gas-phase protolysis Pt(CH2CHCH2)2 + CH3C(O)OH → Pt(CH2CHCH2)(CH3C(O)O) + CH3CHCH2 by ωB97X-D3(BJ) → first reactant's reacting Pt–C bond length 2.11 Å, MBO of the reacting Pt–C bond in reactant 1 1.77, Hirshfeld partial charge on the Pt atom of the first reactant 0.27 e, H–O bond length (reacting bond, second reactant) 0.97 Å, Mayer bond order of the reacting H-O bond in the second reactant 0.95
intermediate of the gas-phase protolysis Pt(MeCp)(CH3)2Cl + HCl → Pt(MeCp)(CH3)Cl2 + CH4, spin singlet, having only the reactant's Pt-C and the product's H-C among the reacting bonds by ωB97X-D3(BJ) → scissile Pt–C bond distance 2.49 Å, Mayer bond index of the Pt-C bond that the reaction cleaves 0.36, scissile H–Cl bond distance 2.39 Å, Mayer bond index of the H-Cl bond that the reaction cleaves 0.13, platinum–chlorine distance for the bond that the reaction forms 3.54 Å, Pt-Cl MBO (bond formed on reaction) 0.16